DFT results

PBE+D3(BJ) gives a two-dimensional (2D) nanosheet of hafnium disulphide (P6₃mc) (2L) a cleavage energy of 0.38 J/m².
PBE+D3(BJ) predicts that a two-dimensional (2D) nanosheet of rhombohedral bismuth(III) selenide (R3̄m) (2L) has a cleavage energy of 0.41 J/m².
PET-OMat-S+D3(BJ) (machine-learned potential) predicts that a two-dimensional (2D) nanosheet of tetradymite-type Bi₂Se₂Te (1-layer) has a cleavage energy of 0.35 J/m².
PBE+D3(BJ) predicts that a two-dimensional (2D) nanosheet of Hg₂PBr (R3m) (1-layer) has a cleavage energy of 0.31 J/m².
r2SCAN+D3(BJ)-ATM gives a two-dimensional (2D) nanosheet of 3R-tungsten disulphide (R3m) (4L) a cleavage energy of 0.33 J/m².
PET-OMat-S+D3(BJ) (machine-learned potential) predicts that a two-dimensional (2D) nanosheet of MoSeTe (P3̄m1) (2L) has a cleavage energy of 0.63 J/m².
revPBE predicts that a sheet of BN (P-6m2) (1 layer) (remark: doubtful: it includes the strain energy of another functional's geometry) has a cleavage energy of -0.21 J/m².
PBE+D3(BJ) gives a sheet of BiI3 (P-31m) (2 layers) a cleavage energy of 0.20 J/m².
rev-vdW-DF2 predicts that a two-dimensional (2D) nanosheet of HfSTe (P3m1) (2L) has a cleavage energy of 0.33 J/m².
PBE+D3(BJ) predicts that a two-dimensional (2D) nanosheet of WSSe (R3m) (4L) has a cleavage energy of 0.67 J/m².
DFT-LDA gives a two-dimensional (2D) nanosheet of niobium diselenide (P6₃/mmc) (1-layer) a cleavage energy of 0.36 J/m².
DFT-LDA predicts that a two-dimensional (2D) nanosheet of InSbSeTe₂ (R3m) (3L) has a cleavage energy of 0.32 J/m².